DFT results

HSE gives double perovskite Ba2ZnWO6 a calculated least direct gap of 4.56 eV.